{"compound": "the reaction TiI4* → TiI3* + I* on N/Ti-terminated TiN(100)", "method": "optB88-vdW//rev-vdW-DF2", "remark": "this method puts whole depositions too far uphill; an adsorbed state has a lower form, perhaps behind a barrier", "ΔE_rxn (species adsorbed separately) [eV]": -1.34}
{"compound": "AlH(CH3)2* dissociation into AlH(CH3)* and CH3* on the Al/Ni-terminated NiAl(110) surface", "method": "r2SCAN+rVV10//rev-vdW-DF2", "remark": "this method puts whole depositions too far uphill", "ΔE_rxn (species adsorbed separately) [eV]": 0.11}
{"compound": "the reaction CO2* → CO* + O* on Ru(0001) precovered with 11.8 O per nm²", "system": "1.02 nm² cell", "method": "rev-vdW-DF2", "remark": "not checked against measurements", "ΔE_rxn (species adsorbed separately) [eV]": -0.11}
{"compound": "the reaction SiBrI2* → SiI2* + Br* on Si-terminated tetragonal WSi2(112)", "method": "rev-vdW-DF2", "remark": "not checked against measurements; a pose with a barely broken bond is lower", "ΔE_rxn (species adsorbed separately) [eV]": -0.50}
{"compound": "dissociation of adsorbed MoO2I2 into adsorbed MoO2I and I on Mo(321)", "method": "rev-vdW-DF2", "remark": "this method puts whole depositions too far uphill", "ΔE_rxn (species adsorbed separately) [eV]": -0.19}
{"compound": "CH3N(C)CH2CH2N(CH2)CH3* → CH3N(C)CH2CH2N(CH)CH3* + H* on Al/Co-terminated CoAl(110)", "method": "r2SCAN+rVV10//rev-vdW-DF2", "remark": "not checked against measurements; the slab's lower magnetic state isn't used", "ΔE_rxn (species adsorbed separately) [eV]": -0.35}
{"compound": "amorphous SiBCN with 8% H (modelled as Si28B24N54C8H10)", "system": "reaction Si-N + H2 → Si-H + H-N of one molecule with one Si-N bond, at one 1.74 Å bond picked as typical, with the attacked Si bonded to 4 N, and the leaving N to 1 B and 2 Si at angles of 116° and 121° to the bond", "method": "PBE0-D3(BJ) on r2SCAN+rVV10 geometries", "remark": "the same calculation in r2SCAN+rVV10 missed its lab check on reaction energies; the glass is a bond-switching model; other bonds change too; this glass's gap and easiest reactions may be those of defects; the attacked bond doesn't fully break", "ΔrE relative to the infinitely separated molecule and glass, negative if exoergic [eV]": 1.25}
{"compound": "α-cristobalite SiO2(101) with 4.9 single silanols per nm²", "system": "reaction O-Hf(NEtMe)3* + MeNH2 → O-Hf(NHMe)(NEtMe)2* + HNEtMe (co-reactant's ligand exchange; following O-H* + Hf(NEtMe)4 → O-Hf(NEtMe)3* + HNEtMe; the grafted Hf is bonded to one O and one OH of the surface), 1.63 nm² cell", "method": "ωB97M-V//r2SCAN+rVV10", "remark": "not checked against measurements; other bonds change too", "ΔE_rxn from the separated reactants to the separated products [eV]": -1.20, "E_rxn with the gaseous product still adsorbed, relative to the separated reactants [eV]": -0.74}
{"compound": "the reaction CHNH* → CH* + NH* on Ni-terminated δ-Ni2Si(100) (axes b < a < c)", "method": "rev-vdW-DF2", "remark": "not checked against measurements", "ΔE_rxn (species adsorbed separately) [eV]": 0.44}
{"compound": "Pt (111), bare", "system": "reaction HfCl4 → HfCl3* + Cl* at a full inhibitor layer of butanethiol (bound by BuSH → C4H9S* + ½ H2; 5.4 per nm²), less one molecule per cell,, 1.67 nm² surface unit cell", "method": "r2SCAN+rVV10", "remark": "not checked against measurements; the inhibitors move aside, over an unknown barrier", "ΔE, separated reactants → adsorbed products [eV]": -0.89}
{"compound": "the reaction SiFI3* → SiI3* + F* on Si-terminated IrSi(011) (axes b < a < c)", "method": "RPBE//rev-vdW-DF2", "remark": "not checked against measurements", "ΔE_rxn (species adsorbed separately) [eV]": -1.56}
{"compound": "hydroxylated m-ZrO2(-111) surface (4.5 bridging OH/nm²)", "system": "reaction O-H* + Hf(NMe2)4 → O-Hf(NMe2)3* + HNMe2 (Hf(NMe2)4 = tetrakis(dimethylamido)hafnium) at a full inhibitor layer of acetic acid (bound by AcOH + OH* → C2H3O2* + H2O; 4.5 per nm²), less one molecule per cell,, 1.33 nm² surface unit cell", "method": "optB88-vdW//r2SCAN+rVV10", "remark": "not checked against measurements", "ΔE, separated reactants → adsorbed products [eV]": -1.61, "ΔE_rxn (separated reactants → separated products) [eV]": -1.98}